compound, space group, system, theory, remark, result
Pd8SbP2, C2/m, -, r²SCAN+SOC, -, average DOS within approximately ±0.4 eV of the Fermi level 0.367 states/eV per atom
La2Cu3AuAs4, #21, -, r²SCAN+rVV10, -, average DOS within approximately ±0.4 eV of the Fermi level 0.204 states/eV per atom
SrLaAuGe, #216, -, r2SCAN, -, average DOS within approximately ±0.4 eV of the Fermi level 0.271 states/eV per atom
TaNbC2, #160, "phosphorus-on-carbon substitution (P_C) (site 3 of 8), 4.17% P", HSE06, -, average DOS within approximately ±0.4 eV of the Fermi level 0.277 states/eV per atom
La4PtSeS2, #10, "bromine-on-sulfur substitution (Br_S) (site 1 of 2), 1 in 8", HSE06, -, average DOS within approximately ±0.4 eV of the Fermi level 0.487 states/eV per atom
Ba2PtPdGa6, #166, -, r²SCAN+rVV10+SOC, -, average DOS within approximately ±0.4 eV of the Fermi level 0.262 states/eV per atom
HfCrSi, Pnma, "V substituting for Hf, 1 in 8", MS1, -, average DOS within approximately ±0.4 eV of the Fermi level 0.550 states/eV per atom
HfZrTi2N4, #123, "neutral hafnium vacancy (V_Hf), 32-atom cell", EV93, -, average DOS within approximately ±0.4 eV of the Fermi level 0.359 states/eV per atom
Sn5Ge7, P2, "Si substituting for Ge (site 4 of 4), 1 in 14", PBEsol, -, average DOS within approximately ±0.4 eV of the Fermi level 0.093 states/eV per atom
Pd4Ga3Ge, #146, "neutral germanium vacancy (V_Ge), 32-atom cell", r2SCAN, -, average DOS within approximately ±0.4 eV of the Fermi level 0.287 states/eV per atom
ScAuSn, #189, -, vdW-DF3-opt2, -, average DOS within approximately ±0.4 eV of the Fermi level 0.575 states/eV per atom
Cr8Rh, I4/mmm, "neutral Cr vacancy (14-fold site), 27-atom cell", r2SCAN, -, average DOS within approximately ±0.4 eV of the Fermi level 0.915 states/eV per atom
ζ-Cu10Sn3, #176, "manganese-on-copper substitution (Mn_Cu) (site 1 of 4), 1 in 20", HSE12s, -, average DOS within approximately ±0.4 eV of the Fermi level 0.163 states/eV per atom; spin polarisation of the electronic states near the Fermi level 1.66 %; total spin magnetic moment of the cell 4.589 Bohr magnetons; maximum local spin moment 4.586 Bohr magnetons
SrLa2Cu3Ag3, #189, -, AM05, -, average DOS within approximately ±0.4 eV of the Fermi level 0.643 states/eV per atom
In5S7, C2/m, "neutral In vacancy (site 3 of 3), 36-atom cell", PBEsol, -, average DOS within approximately ±0.4 eV of the Fermi level 0.093 states/eV per atom
cabriite (Pd2CuSn), -, -, LDA, -, average DOS within approximately ±0.4 eV of the Fermi level 0.445 states/eV per atom
Sc12TiIn3, #123, -, vdW-DF3-opt2, -, average DOS within approximately ±0.4 eV of the Fermi level 1.455 states/eV per atom
Hf3AlCN, #164, "neutral hafnium self-interstitial (Hf_i), 48-atom cell", r2SCAN, -, average DOS within approximately ±0.4 eV of the Fermi level 0.329 states/eV per atom
TaNbN2, #189, "neutral nitrogen vacancy (V_N), 36-atom cell", HSE06, -, average DOS within approximately ±0.4 eV of the Fermi level 0.188 states/eV per atom
Ti2ZnAl2Ga, #10, -, PBEsol, -, average DOS within approximately ±0.4 eV of the Fermi level 0.480 states/eV per atom; excess enthalpy over a mechanical mixture of Cmmm Ti2ZnAl3 and Cmmm Ti2ZnGa3 -5.503 meV atom⁻¹
Hf4Ti2CN5, #156, "neutral hafnium vacancy (V_Hf) (site 4 of 4), 48-atom cell", HSE06, -, average DOS within approximately ±0.4 eV of the Fermi level 0.234 states/eV per atom
TiMoGe4, #12, "neutral molybdenum vacancy (V_Mo), 36-atom cell", r2SCAN, -, average DOS within approximately ±0.4 eV of the Fermi level 0.456 states/eV per atom
purple plague (AuAl2), #225, -, BEEF-vdW, doubtful, average DOS within approximately ±0.4 eV of the Fermi level 0.339 states/eV per atom
Hf2Zr2TaS10, #164, "neutral zirconium vacancy (V_Zr), 45-atom cell", MS1, -, average DOS within approximately ±0.4 eV of the Fermi level 0.359 states/eV per atom